Computed values

Task: estimate the DFT-r2SCAN result for LaPdGe2 in Cmcm, no. 63.
Answer: unscreened Drude ħω_p 4.41 eV, minimum unscreened plasma energy over polarizations 2.97 eV, lowest plasmon energy ħω_pl 13.17 eV, solar absorptance at zero transmittance 43 %, T_vis of a 10 nm film 30 % and hyperbolic bandwidth 0.00 eV

Task: estimate the DFT-r2SCAN result for MoNiGa in Imma, no. 74.
Answer: unscreened Drude ħω_p 3.54 eV, minimum unscreened plasma energy over polarizations 3.28 eV, lowest plasmon energy ħω_pl 19.83 eV, plasmonic quality factor −ε1/ε2 at 633 nm 0.01, solar absorptance at zero transmittance 39 % and T_vis of a 10 nm film 17 %

Q: What does DFT-r2SCAN give for MgZr5Al3 in P6_3/mcm, no. 193?
A: The unscreened Drude ħω_p is 3.10 eV, the minimum unscreened plasma energy over polarizations is 2.26 eV, the lowest plasmon energy ħω_pl is 15.41 eV, the solar absorptance at zero transmittance is 46 %, the T_vis of a 10 nm film is 20 % and the hyperbolic bandwidth is 0.00 eV.

Q: What does r²SCAN+rVV10 give for Y5Ge2Bi2 in Cmce, no. 64?
A: The unscreened Drude ħω_p is 1.74 eV, the minimum unscreened plasma energy over polarizations is 1.29 eV, the lowest plasmon energy ħω_pl is 14.54 eV, the solar absorptance at zero transmittance is 56 %, the T_vis of a 10 nm film is 32 % and the hyperbolic bandwidth is 0.00 eV.

Task: estimate the DFT-r2SCAN result for Y2Al in Cmcm, no. 63.
Answer: unscreened Drude ħω_p 3.32 eV, minimum unscreened plasma energy over polarizations 2.51 eV, lowest plasmon energy ħω_pl 12.65 eV, solar absorptance at zero transmittance 44 %, T_vis of a 10 nm film 19 % and hyperbolic bandwidth 0.00 eV

Task: estimate the DFT-r2SCAN result for La2Zn5Pb in Cmcm.
Answer: unscreened Drude ħω_p 2.75 eV, minimum unscreened plasma energy over polarizations 1.86 eV, lowest plasmon energy ħω_pl 12.13 eV, solar absorptance at zero transmittance 42 %, T_vis of a 10 nm film 20 % and hyperbolic bandwidth 0.00 eV

Q: What does DFT-r2SCAN give for La2YAu2 in P4/mbm, no. 127?
A: The unscreened Drude ħω_p is 2.66 eV, the minimum unscreened plasma energy over polarizations is 2.58 eV, the lowest plasmon energy ħω_pl is 11.77 eV, the plasmonic quality factor −ε1/ε2 at 633 nm is 0.83, the solar absorptance at zero transmittance is 36 % and the T_vis of a 10 nm film is 38 %.

Task: estimate the DFT-r2SCAN result for NiZnSi in Pnma.
Answer: unscreened Drude ħω_p 3.97 eV, minimum unscreened plasma energy over polarizations 3.56 eV, lowest plasmon energy ħω_pl 18.40 eV, plasmonic quality factor −ε1/ε2 at 633 nm 0.08, solar absorptance at zero transmittance 42 % and T_vis of a 10 nm film 24 %

Q: What does DFT-r2SCAN give for Ti6Be23 in Fm-3m, no. 225?
A: The unscreened Drude ħω_p is 2.53 eV, the lowest plasmon energy ħω_pl is 18.62 eV, the solar absorptance at zero transmittance is 43 %, the T_vis of a 10 nm film is 20 % and the average interband ε₂ between 800 and 2500 nm is 38.

Task: estimate the DFT-r2SCAN result for Sc3Cu2Al7 in R-3m.
Answer: unscreened Drude ħω_p 3.72 eV, minimum unscreened plasma energy over polarizations 3.51 eV, lowest plasmon energy ħω_pl 15.24 eV, solar absorptance at zero transmittance 41 %, T_vis of a 10 nm film 17 % and hyperbolic bandwidth 0.00 eV

Q: What does DFT-r2SCAN give for La2Zn3Ga5 in Ibam?
A: The unscreened Drude ħω_p is 4.09 eV, the minimum unscreened plasma energy over polarizations is 3.42 eV, the lowest plasmon energy ħω_pl is 13.41 eV, the solar absorptance at zero transmittance is 38 %, the T_vis of a 10 nm film is 17 % and the hyperbolic bandwidth is 0.00 eV.

Q: What does r²SCAN+rVV10 give for BaGaBi3 in Pmn2_1, no. 31?
A: The unscreened Drude ħω_p is 3.00 eV, the minimum unscreened plasma energy over polarizations is 2.67 eV, the lowest plasmon energy ħω_pl is 10.96 eV, the plasmonic quality factor −ε1/ε2 at 633 nm is 0.01, the solar absorptance at zero transmittance is 43 % and the T_vis of a 10 nm film is 27 %.

Q: What does DFT-r2SCAN give for ordered Mg0.2Zn0.8Zr in P4/mmm, no. 123?
A: The unscreened Drude ħω_p is 1.97 eV, the minimum unscreened plasma energy over polarizations is 1.79 eV, the lowest plasmon energy ħω_pl is 15.06 eV, the solar absorptance at zero transmittance is 44 %, the T_vis of a 10 nm film is 18 % and the hyperbolic bandwidth is 0.00 eV.

Task: estimate the DFT-r2SCAN result for Sr2Pd4ZnGe3 in P-4m2, no. 115.
Answer: unscreened Drude ħω_p 4.70 eV, minimum unscreened plasma energy over polarizations 3.82 eV, lowest plasmon energy ħω_pl 12.72 eV, plasmonic quality factor −ε1/ε2 at 633 nm 0.76, solar absorptance at zero transmittance 34 % and T_vis of a 10 nm film 39 %

Q: What does DFT-r2SCAN give for La5Ni4 in C2/m, no. 12?
A: The unscreened Drude ħω_p is 2.74 eV, the minimum unscreened plasma energy over polarizations is 2.38 eV, the lowest plasmon energy ħω_pl is 11.08 eV, the plasmonic quality factor −ε1/ε2 at 633 nm is 0.32, the solar absorptance at zero transmittance is 37 % and the T_vis of a 10 nm film is 24 %.

Task: estimate the DFT-r2SCAN result for Hf4ZnP in I422.
Answer: unscreened Drude ħω_p 3.05 eV, minimum unscreened plasma energy over polarizations 2.83 eV, lowest plasmon energy ħω_pl 18.51 eV, solar absorptance at zero transmittance 46 %, T_vis of a 10 nm film 31 % and hyperbolic bandwidth 0.00 eV

Task: estimate the DFT-r2SCAN result for ZrAu2Al2 in P4/nmm, no. 129.
Answer: unscreened Drude ħω_p 4.42 eV, minimum unscreened plasma energy over polarizations 3.87 eV, lowest plasmon energy ħω_pl 12.72 eV, solar absorptance at zero transmittance 45 %, T_vis of a 10 nm film 26 % and hyperbolic bandwidth 0.00 eV

Q: What does DFT-r2SCAN give for CeCo2Ge2 in I4/mmm, no. 139?
A: The unscreened Drude ħω_p is 3.66 eV, the minimum unscreened plasma energy over polarizations is 3.42 eV, the lowest plasmon energy ħω_pl is 15.91 eV, the solar absorptance at zero transmittance is 49 %, the T_vis of a 10 nm film is 37 % and the hyperbolic bandwidth is 0.00 eV.

Task: estimate the DFT-r2SCAN result for Mg2Ir3Al9 in Cmcm.
Answer: unscreened Drude ħω_p 3.55 eV, minimum unscreened plasma energy over polarizations 2.84 eV, lowest plasmon energy ħω_pl 18.20 eV, solar absorptance at zero transmittance 44 %, T_vis of a 10 nm film 30 % and hyperbolic bandwidth 0.00 eV

Q: What does DFT-r2SCAN give for Au3Zn2Ga2 in C2/m, no. 12?
A: The unscreened Drude ħω_p is 7.31 eV, the minimum unscreened plasma energy over polarizations is 6.60 eV, the lowest plasmon energy ħω_pl is 12.84 eV, the plasmonic quality factor −ε1/ε2 at 633 nm is 0.86, the solar absorptance at zero transmittance is 24 % and the T_vis of a 10 nm film is 21 %.

Task: estimate the DFT-r2SCAN result for LaRhSi in P2_1/c, no. 14.
Answer: unscreened Drude ħω_p 1.99 eV, minimum unscreened plasma energy over polarizations 1.84 eV, lowest plasmon energy ħω_pl 13.95 eV, solar absorptance at zero transmittance 48 %, T_vis of a 10 nm film 22 % and hyperbolic bandwidth 0.00 eV

Task: estimate the DFT-r2SCAN result for ErNiSi2 in Cmcm, no. 63.
Answer: unscreened Drude ħω_p 4.88 eV, minimum unscreened plasma energy over polarizations 3.96 eV, lowest plasmon energy ħω_pl 17.42 eV, solar absorptance at zero transmittance 46 %, T_vis of a 10 nm film 26 % and hyperbolic bandwidth 0.00 eV

Task: estimate the DFT-r2SCAN result for Ca2Mg6Zn in C2/m, no. 12.
Answer: unscreened Drude ħω_p 4.59 eV, minimum unscreened plasma energy over polarizations 4.05 eV, lowest plasmon energy ħω_pl 10.25 eV, plasmonic quality factor −ε1/ε2 at 633 nm 1.7, solar absorptance at zero transmittance 21 % and T_vis of a 10 nm film 34 %

Task: estimate the DFT-r2SCAN result for LaMg2Ag4 in I4/mmm, no. 139.
Answer: unscreened Drude ħω_p 4.88 eV, minimum unscreened plasma energy over polarizations 4.72 eV, lowest plasmon energy ħω_pl 9.61 eV, plasmonic quality factor −ε1/ε2 at 633 nm 0.67, solar absorptance at zero transmittance 33 % and T_vis of a 10 nm film 29 %